Calculated properties

## LuTaGe4 (lutetium tantalum germanide) [Amm2]
PET-OMAD-S (machine-learned potential) results
GH: 57.66 GPa
Young's modulus E in the Hill approximation: 146.2 GPa
Poisson's ratio νH in the Hill approximation: 0.268
isotropic aggregate VP: 4.236 km s⁻¹
isotropic aggregate VS: 2.385 km s⁻¹
θD from elastic constants: 303.4 K

## SrCaMgTeO6 [Cm]
optPBE-vdW results
GH: 63.13 GPa
Young's modulus E in the Hill approximation: 161.7 GPa
maximum zone-centre vibrational frequency of the computational cell: 711.2 cm-1
Poisson's ratio νH in the Hill approximation: 0.281
isotropic aggregate VP: 6.454 km s⁻¹
isotropic aggregate VS: 3.563 km s⁻¹

## La2Y2TeSe3At4 [Cm]
rVV10 results
GH: 6.62 GPa
Young's modulus E in the Hill approximation: 18.28 GPa
maximum zone-centre vibrational frequency of the computational cell: 180.5 cm-1
La4TeSe3At4–Y4TeSe3At4 mixing energy (Cm endmembers as reference): 10.53 meV/atom
Poisson's ratio νH in the Hill approximation: 0.380
directional harmonic mean hole mass ⟨1/mh*⟩⁻¹: 0.471 m_e

## stannite Ag2CdGeSe4 [I-42m]
PET-OMAD-S (machine-learned potential) results
GH: 14.41 GPa
Young's modulus E in the Hill approximation: 39.67 GPa
elastic stiffness c11: 64.54 GPa
elastic stiffness c12: 48.44 GPa
elastic stiffness c13: 47.14 GPa
elastic stiffness c33: 67.70 GPa

## Li3CuCl4 (lithium copper chloride) [I-42m]
DFT-PBEsol results
GH: 8.75 GPa
Young's modulus E in the Hill approximation: 23.98 GPa
elastic stiffness c11: 37.19 GPa
elastic stiffness c12: 27.37 GPa
elastic stiffness c13: 27.58 GPa

## Be5Ti [P6/mmm]
PET-OMAD-S (machine-learned potential) results
GH: 105.3 GPa
Young's modulus E in the Hill approximation: 243.3 GPa
elastic stiffness c11: 228.7 GPa
elastic stiffness c12: 82.67 GPa
elastic stiffness c13: 39.55 GPa
elastic stiffness c33: 277.8 GPa

## MgScHf2N [P4/mmm]
PET-MAD-S 1.6 (machine-learned potential) results
GH: 67.38 GPa
Young's modulus E in the Hill approximation: 168.6 GPa
elastic stiffness c11: 199.0 GPa
elastic stiffness c12: 92.25 GPa
elastic stiffness c13: 71.33 GPa
elastic stiffness c33: 159.7 GPa

## Rh2Zn4GeSi [P-6m2]
MACE-MPA-0 (machine-learned potential) results
GH: 43.41 GPa
Young's modulus E in the Hill approximation: 117.2 GPa
elastic stiffness c11: 215.5 GPa
elastic stiffness c12: 149.8 GPa
elastic stiffness c13: 70.15 GPa
elastic stiffness c33: 185.6 GPa